Calculated properties

According to PBEsol, tetragonal SrAg₃Si (space group P4/nmm) has a bulk elastic modulus of 72 GPa.

At the r2SCAN level, BaCuScS3 (space group Cmcm) shows a bulk elastic modulus of 65 GPa.

According to r2SCAN, cubic MnIr₃ (space group Pm3̄m) has a bulk elastic modulus of 287 GPa.

At the r2SCAN level, cubic YNiSb (space group F4̄3m) shows a bulk elastic modulus of 98 GPa.

According to r2SCAN, tetragonal NiHf₂N₂ (space group I4/mmm) has a bulk elastic modulus of 258 GPa.

According to r2SCAN, cubic antiperovskite Li₃SeF has a bulk elastic modulus of 51 GPa.

According to r2SCAN, rhombohedral Li₂CaAl₂Si₂ (space group R3̄m) has a bulk elastic modulus of 58 GPa.

According to r2SCAN, triclinic MgMo₃S₄ (space group P1) has a bulk elastic modulus of 81 GPa.

At the r²SCAN+rVV10 level, NaBaI3 (space group P21/c) shows a bulk elastic modulus of 16 GPa.

At the r2SCAN level, Zr4InC3 (space group P63/mmc) shows a bulk elastic modulus of 160 GPa.

According to r2SCAN, orthorhombic PrVO₃ has a bulk elastic modulus of 184 GPa.

According to r2SCAN, orthorhombic Ti₂NbB₄ (space group Immm) has a bulk elastic modulus of 250 GPa.

According to r²SCAN+rVV10, trigonal TiTaTe₄ (space group P3̄m1) has a bulk elastic modulus of 33 GPa.

According to r2SCAN, thortveitite-type indium disilicate has a bulk elastic modulus of 171 GPa.

According to r2SCAN, K2SiN2 (space group Ibam) has a bulk elastic modulus of 47 GPa.

According to r2SCAN, rhombohedral alumina (space group R3̄) has a bulk elastic modulus of 237 GPa. When Al2O3 (phase not stated) is measured, the bulk modulus is 252.5 GPa (isothermal).